Simulation summary

crystal; symmetry; theory; remark; result
Ta2P; I4/mcm; LDA; doubtful: it includes the strain energy of another functional's geometry; formation energy -0.67 eV per atom
Ti3B2O; C2/c; HSE06; -; calculated band-gap energy 0.00 eV